* surface step MoF6* + B* → MoF5* + BF* on the (110) face of molybdenum: r²SCAN+rVV10//rev-vdW-DF2 (remark: the same calculation in rev-vdW-DF2 missed its lab check; an adsorbed state has a lower form, perhaps behind a barrier; further bonds break past the saddle) activation energy relative to the separately adsorbed reactants 1.13 eV
* reaction Ru(EtCp)(dmpd)* + H* → Ru(EtCp)* + Hdmpd* on Ru(0001) precovered with 10.1 H per nm², 1.59 nm² cell, Hdmpd: 2,4-dimethyl-1,3-pentadiene, dmpd: 2,4-dimethylpentadienyl: optB88-vdW//rev-vdW-DF2 (remark: the same calculation in rev-vdW-DF2 missed its lab check on clean surfaces' barriers; the barrier may be too high, as the path starts above the reactants' lowest state; the search may have missed a lower arrangement of the layer; the path may rise further; only an estimate, as no saddle converged) activation energy relative to the separately adsorbed reactants 1.35 eV